Simulation summary

With r2SCAN, we obtain for Cr2Mn3C2 in C2/c a plasma frequency of 1.99 eV, an rms band velocity at the Fermi level of 2.23 ×10⁵ m/s, a product of resistivity and mean free path of 29.8 ×10⁻¹⁶ Ω m², a lowest Drude plasma frequency of 1.29 eV, a maximum plasma energy ħω_p of 2.45 eV and a ρλ product along the best axis of 21.2 ×10⁻¹⁶ Ω m².

With r2SCAN, we obtain for MgAu8Sn2 in Immm a plasma frequency of 5.55 eV, an rms band velocity at the Fermi level of 8.89 ×10⁵ m/s, a product of resistivity and mean free path of 15.0 ×10⁻¹⁶ Ω m², a lowest Drude plasma frequency of 5.06 eV, a maximum plasma energy ħω_p of 6.12 eV and a ρλ product along the best axis of 12.8 ×10⁻¹⁶ Ω m².

Calculations on Zr3PtAl3Ge2 in P-62m with r2SCAN yield a plasma frequency of 2.84 eV, an rms band velocity at the Fermi level of 3.04 ×10⁵ m/s, a product of resistivity and mean free path of 21.9 ×10⁻¹⁶ Ω m², a lowest Drude plasma frequency of 1.97 eV, a maximum plasma energy ħω_p of 3.19 eV and a ρλ product along the best axis of 18.0 ×10⁻¹⁶ Ω m².

With r2SCAN, we obtain for SrLa2Ru in R3m a plasma frequency of 1.99 eV, an rms band velocity at the Fermi level of 3.43 ×10⁵ m/s, a product of resistivity and mean free path of 44.0 ×10⁻¹⁶ Ω m², a lowest Drude plasma frequency of 1.90 eV, a maximum plasma energy ħω_p of 2.17 eV and a ρλ product along the best axis of 37.8 ×10⁻¹⁶ Ω m².

Calculations on Cu3Ag in P-1 with r2SCAN yield a plasma frequency of 8.35 eV, an rms band velocity at the Fermi level of 11.1 ×10⁵ m/s, a product of resistivity and mean free path of 8.04 ×10⁻¹⁶ Ω m², a lowest Drude plasma frequency of 7.93 eV, a maximum plasma energy ħω_p of 8.63 eV and a ρλ product along the best axis of 7.64 ×10⁻¹⁶ Ω m².

With r2SCAN, we obtain for Ta2P in Pnnm a plasma frequency of 2.63 eV, an rms band velocity at the Fermi level of 3.36 ×10⁵ m/s, a product of resistivity and mean free path of 26.1 ×10⁻¹⁶ Ω m², a lowest Drude plasma frequency of 2.23 eV, a maximum plasma energy ħω_p of 3.18 eV and a ρλ product along the best axis of 19.8 ×10⁻¹⁶ Ω m².

With r2SCAN, we obtain for Sc2Ru5P3 in Cmc21 a plasma frequency of 1.72 eV, an rms band velocity at the Fermi level of 1.96 ×10⁵ m/s, a product of resistivity and mean free path of 35.4 ×10⁻¹⁶ Ω m², a lowest Drude plasma frequency of 1.45 eV, a maximum plasma energy ħω_p of 2.16 eV and a ρλ product along the best axis of 22.4 ×10⁻¹⁶ Ω m².

With r2SCAN, we obtain for ZrWAl in Imma a plasma frequency of 4.05 eV, an rms band velocity at the Fermi level of 3.84 ×10⁵ m/s, a product of resistivity and mean free path of 12.6 ×10⁻¹⁶ Ω m², a lowest Drude plasma frequency of 3.91 eV, a maximum plasma energy ħω_p of 4.18 eV and a ρλ product along the best axis of 12.2 ×10⁻¹⁶ Ω m².

Calculations on NiRuAs in F-43m with r2SCAN yield a plasma frequency of 5.70 eV, an rms band velocity at the Fermi level of 6.18 ×10⁵ m/s and a product of resistivity and mean free path of 9.60 ×10⁻¹⁶ Ω m².

Calculations on BiPd2O4 in P-1 with r2SCAN yield a plasma frequency of 1.17 eV, an rms band velocity at the Fermi level of 1.57 ×10⁵ m/s, a product of resistivity and mean free path of 61.8 ×10⁻¹⁶ Ω m², a lowest Drude plasma frequency of 0.48 eV, a maximum plasma energy ħω_p of 1.65 eV and a ρλ product along the best axis of 32.8 ×10⁻¹⁶ Ω m².

Calculations on Ti2V2C3 in C2/m with r2SCAN yield a plasma frequency of 3.42 eV, an rms band velocity at the Fermi level of 3.54 ×10⁵ m/s, a product of resistivity and mean free path of 16.0 ×10⁻¹⁶ Ω m², a lowest Drude plasma frequency of 2.66 eV, a maximum plasma energy ħω_p of 4.10 eV and a ρλ product along the best axis of 11.6 ×10⁻¹⁶ Ω m².

With r2SCAN, we obtain for Ca4Ni3In16 in P4/mmm a plasma frequency of 3.24 eV, an rms band velocity at the Fermi level of 4.94 ×10⁵ m/s, a product of resistivity and mean free path of 25.3 ×10⁻¹⁶ Ω m², a lowest Drude plasma frequency of 3.05 eV, a maximum plasma energy ħω_p of 3.33 eV and a ρλ product along the best axis of 24.5 ×10⁻¹⁶ Ω m².

Calculations on SnSbTe3 in P21/m with r2SCAN+rVV10 yield a plasma frequency of 2.95 eV, an rms band velocity at the Fermi level of 4.90 ×10⁵ m/s, a product of resistivity and mean free path of 29.5 ×10⁻¹⁶ Ω m², a lowest Drude plasma frequency of 2.82 eV, a maximum plasma energy ħω_p of 3.15 eV and a ρλ product along the best axis of 26.9 ×10⁻¹⁶ Ω m².

Calculations on NiRh4CuAl2 in P4/mmm with r2SCAN yield a plasma frequency of 4.82 eV, an rms band velocity at the Fermi level of 5.08 ×10⁵ m/s, a product of resistivity and mean free path of 12.4 ×10⁻¹⁶ Ω m², a lowest Drude plasma frequency of 4.62 eV, a maximum plasma energy ħω_p of 4.92 eV and a ρλ product along the best axis of 11.8 ×10⁻¹⁶ Ω m².

With r2SCAN, we obtain for Ti4ZnInN2 in P-6m2 a plasma frequency of 2.45 eV, an rms band velocity at the Fermi level of 2.43 ×10⁵ m/s, a product of resistivity and mean free path of 22.4 ×10⁻¹⁶ Ω m², a lowest Drude plasma frequency of 1.99 eV, a maximum plasma energy ħω_p of 2.65 eV and a ρλ product along the best axis of 19.9 ×10⁻¹⁶ Ω m².

With r2SCAN, we obtain for Pd17In4Se4 in I4/m a plasma frequency of 2.26 eV, an rms band velocity at the Fermi level of 2.58 ×10⁵ m/s, a product of resistivity and mean free path of 27.3 ×10⁻¹⁶ Ω m², a lowest Drude plasma frequency of 2.00 eV, a maximum plasma energy ħω_p of 2.71 eV and a ρλ product along the best axis of 19.7 ×10⁻¹⁶ Ω m².